Task: estimate the PBEsol+D3 result for AgRbH2Cl4 (I222, no. 23) (fixed RbAgH2Br4 cell).
Answer: computed min. direct gap 3.310 eV